Simulation summary

[HSE06, with the vacuum from r²SCAN+rVV10] Bi₂O₄STh [R3̄m], (0001) facet, against: water: ionisation energy calculated with HSE06 = 6.88 eV, electron affinity (EA) from the HSE06 hybrid functional = 3.83 eV
[HSE06, with the vacuum from r²SCAN+rVV10] BiCl₆Y [Amm2], (100) facet, against: GaAs: ionisation energy calculated with HSE06 = 7.58 eV, electron affinity (EA) from the HSE06 hybrid functional = 3.52 eV